Simulation summary

Calculations on MoCo2Al [P4/mmm] (in the unit cell of NbCo2Al) with PBEsol yield a ρph(300 K) in the ab plane of 18.95 μΩ·cm, a phonon-induced electrical resistivity in the c direction at 300 K of 11.20 μΩ·cm and an electron mean free path λ (300 K) of 9.946 nm.
Calculations on Cu2RhPt [I4/mmm] (on the lattice of Ru2RhPt) with PBEsol yield a ρph(300 K) in the ab plane of 19.50 μΩ·cm, a phonon-induced electrical resistivity in the c direction at 300 K of 23.47 μΩ·cm, a λ of 0.422 and an electron mean free path λ (300 K) of 4.103 nm.
Calculations on Li5Cd2 [R-3m] with PBEsol yield a ρph(300 K) in the ab plane of 17.66 μΩ·cm, a phonon-induced electrical resistivity in the c direction at 300 K of 14.14 μΩ·cm, a λ of 0.571 and an electron mean free path λ (300 K) of 6.671 nm.
In experiments on unstrained Ir (Fm-3m), the resistivity is 5.3 μΩ cm (293 K), the resistivity is 5.1 μΩ cm (295 K, residual resistivity subtracted) and the electron–phonon coupling constant is 0.34 (by McMillan's formula, from Tc and Debye temperature with mu* = 0.13). With PBEsol, we obtain for fcc Ir (+1.5% (001) biaxial strain) a ρph(300 K) in the ab plane of 4.805 μΩ·cm, a phonon-induced electrical resistivity in the c direction at 300 K of 4.993 μΩ·cm, a λ of 0.428 and an electron mean free path λ (300 K) of 8.215 nm.
In experiments on Ag (Fm-3m), the resistivity is 1.6 μΩ cm (bulk) and the electron–phonon coupling constant is 0.11 (tunnelling). In experiments on Ag (cubic, Fm-3m), the resistivity is 1.59 μΩ cm (293 K). With PBEsol, we obtain for 4H-Ag (initial structure: P63/mmc) a ρph(300 K) in the ab plane of 1.913 μΩ·cm, a phonon-induced electrical resistivity in the c direction at 300 K of 1.773 μΩ·cm, a λ of 0.136 and an electron mean free path λ (300 K) of 47.27 nm.
With PBEsol, we obtain for W3Ta [P4_2/mmc] (in the unit cell of W3Mo) a ρph(300 K) in the ab plane of 24.44 μΩ·cm, a phonon-induced electrical resistivity in the c direction at 300 K of 24.84 μΩ·cm, a λ of 0.474 and an electron mean free path λ (300 K) of 5.802 nm.
With PBEsol, we obtain for B2 LuAu [Pm-3m] (+3% (001) biaxial strain) a ρph(300 K) in the ab plane of 20.13 μΩ·cm, a phonon-induced electrical resistivity in the c direction at 300 K of 21.55 μΩ·cm, a λ of 0.494 and an electron mean free path λ (300 K) of 5.858 nm.
With PBEsol, we obtain for 1T-LiTiS2 a ρph(300 K) in the ab plane of 58.71 μΩ·cm, a phonon-induced electrical resistivity in the c direction at 300 K of 210.3 μΩ·cm, a λ of 0.699 and an electron mean free path λ (300 K) of 1.983 nm.